{"compound": "diamond-cubic Ge", "space_group": "Fd-3m", "method": "MACE-MPA-0 (machine-learned potential)", "highest zone-centre vibration of the computed cell [cm⁻¹]": 273.9}
{"compound": "Sc6Y3GaN10", "space_group": "Amm2", "method": "PET-MAD-S 1.6 (machine-learned potential)", "highest zone-centre vibration of the computed cell [cm⁻¹]": 629.1}
{"compound": "Li2TaNbO6", "space_group": "#5", "method": "DFT-PBEsol", "highest zone-centre vibration of the computed cell [cm⁻¹]": 761.2}
{"compound": "LaYAl2O6", "space_group": "#155", "method": "DFT-PBEsol", "highest zone-centre vibration of the computed cell [cm⁻¹]": 754.7}
{"compound": "AlGaP2", "space_group": "P-4m2", "method": "DFT-PBE", "highest zone-centre vibration of the computed cell [cm⁻¹]": 423.5, "energy of mixing from AlP and GaP in the F-43m structure [meV/atom]": 3.082}
{"compound": "SrPbZrHfO6", "space_group": "#82", "method": "SevenNet-0 (machine-learned potential)", "highest zone-centre vibration of the computed cell [cm⁻¹]": 778.4}
{"compound": "rutile titanium dioxide", "method": "DFT-PBE", "highest zone-centre vibration of the computed cell [cm⁻¹]": 770.0}
{"compound": "YInN2", "space_group": "#123", "method": "PET-OMat-S (machine-learned potential)", "highest zone-centre vibration of the computed cell [cm⁻¹]": 454.7, "energy of mixing from YN and InN in the Fm-3m structure [meV/atom]": 30.79}
{"compound": "CsRbAgSbI6", "space_group": "P4mm", "method": "PET-MAD-S 1.6 (machine-learned potential)", "highest zone-centre vibration of the computed cell [cm⁻¹]": 135.6}
{"compound": "PdPb4", "space_group": "#68", "method": "SevenNet-0 (machine-learned potential)", "highest zone-centre vibration of the computed cell [cm⁻¹]": 114.9}
{"compound": "ScAl3N4", "space_group": "#221", "method": "DFT (r2SCAN)", "highest zone-centre vibration of the computed cell [cm⁻¹]": 725.8, "energy of mixing from ScN and AlN in the Fm-3m structure [meV/atom]": 180.8}
{"compound": "InAl3As3P", "space_group": "#8", "method": "PET-OMAD-S (machine-learned potential)", "highest zone-centre vibration of the computed cell [cm⁻¹]": 405.9, "energy of mixing from InAl3P4 and InAl3As4 in the I-42m structure [meV/atom]": 1.591}